Simulation summary

With LAK on r²SCAN geometries, we obtain for an O atom (bonded to 3 In and 1 Zn at 1.99 to 2.21 Å) in non-crystalline In-Zn oxide of metal composition In:Zn = 2:1 (defect-free, melt-quenched sample 6) (remark: such values missed their lab check; a learned potential made the glass) a NQCC C_Q for ¹⁷O of -2.82 MHz.
With harmonic transition-state theory on r²SCAN+rVV10//rev-vdW-DF2, we obtain for the elementary step CH₃OH* → CH₃* + OH* on Ru(0001) at an O precoverage of 11.8 nm⁻² (1.02 nm² surface supercell) (remark: the same calculation in rev-vdW-DF2 missed its lab check on clean surfaces' barriers; the barrier may be too high, as the path starts above the reactants' lowest state) a log10 of the forward rate constant in s⁻¹ at 200 °C of -10.2, a log10 of the forward rate constant in s⁻¹ at 300 °C of -6.1, a log10 of the forward rate constant in s⁻¹ at 400 °C of -3.1, a log10 of the backward rate constant in site⁻¹ s⁻¹ at 300 °C and unit coverages of -2.4 and a log10 of the reactive sticking coefficient at 300 °C, neglecting site blocking by the layer of -14.7.
Calculations on nitrogen on the oxygen site with added hydrogen near the interface of a-Al₂O₃ on a-In₃GaZn₂O₈ (at a depth of 2.4 Å in amorphous In₃GaZn₂O₈ from interface 1) with HISS (remark: one site in one model; not checked against measurements) yield an energy required to remove the H atom to a free neutral atom at fixed defect charge 0 of 4.79 eV and a H binding energy with EF at the conduction band edge of a-In₃GaZn₂O₈ (free-atom reference, positive = bound) of 4.54 eV.
With a mean-field microkinetic model on r²SCAN+rVV10//rev-vdW-DF2 (worse than guessing on published processes), we obtain for thermal ALD of CoSi on Co/Si-terminated CoSi(100) from CoCp2, then SiHCl3, then H2 (doses: 10 Pa for 2 s then 100 Pa for 10 s then 100 Pa for 10 s, with 5 s purges) (remark: this model missed its lab check; growth from the precursor alone may be false; the model has no sink for the precursor's carbon, so any that stays limits growth; some by-products' volatility is assumed; the slab's lower magnetic state isn't used; no growth of CoSi; that may be false, as this functional puts deposition too far uphill) a net growth per cycle (GPC) of Co at 200 °C of 0.00 atoms/nm², a net growth per cycle (GPC) of Si at 200 °C of 0.00 atoms/nm², a net growth per cycle (GPC) of Co at 300 °C of 0.00 atoms/nm² and a net growth per cycle (GPC) of Si at 300 °C of 0.00 atoms/nm².
With r2SCAN, we obtain for one impact of a neutral 50 eV Ar atom on rearranged form of amorphous Si3N4 with F and NH (incident at 55° from the normal, on a line that passes 0.90 Å from H 0.7 Å above the top and 0.89 Å from N at the top, slab at 0 K) (remark: not checked against measurements; one trajectory, not a mean; a learned potential made the glass) an E_final − E_initial (relaxed slab + outgoing species at rest vs. untouched slab + free projectile) of 6.52 eV.
With TASK, we obtain for substitutional W on the Ga site plus added H near the a-SiO₂/a-InGaZnO₄ heterointerface (interface model 2) (at a depth of 1.8 Å in amorphous InGaZnO₄ from interface 1) (remark: one site in one model; shallow levels aren't counted; the passivant doesn't stay bonded at the defect; includes a wider rearrangement of the stack) an energetically favored charge state with the Fermi level at the top of the valence band of amorphous InGaZnO₄ of 4 e and a charge state of lowest formation energy at the conduction band minimum of amorphous InGaZnO₄ of 0.00 e.
With r2SCAN, we obtain for an O atom (of a hydroxyl; neighbours In at 2.08 Å (which has 5 O), In at 2.29 Å (6 O), In at 2.44 Å (6 O); H at 0.971 Å; 0.97 Å from the defect) at interstitial H (charge -1; as a hydroxyl; nearest metals In at 2.6 Å, In at 2.7 Å, In at 3.2 Å, In at 3.2 Å and In at 3.4 Å) in amorphous In-Zn oxide (In:Zn = 1:1) (remark: such values missed their lab check; a learned potential made the glass; it may ionize in a larger cell; metals trap two of the electrons, and in HSE06 such forms are almost never as stable as charge +1) a NQCC C_Q for ¹⁷O of -5.76 MHz and an electric field gradient asymmetry parameter of 0.38.
Calculations on the reaction SiCl4(g) → SiCl3* + Cl* (dissociative adsorption) at two neighbouring rebonded atoms at a step's foot (bare Si and bare Si) on 2×1-reconstructed Si(001) with rebonded SB steps, otherwise H-terminated (surface cell area 4.73 nm²) with rev-vdW-DF2//r²SCAN+rVV10 (remark: not checked against measurements) yield a reactant adsorption energy (negative if bound) of -0.40 eV and an energy change on going from the separated reactants to the product of -2.76 eV.